Computed values

1. Bi3SnHf2 [P-4m2]: HSE03 volume 25.7 Å³/atom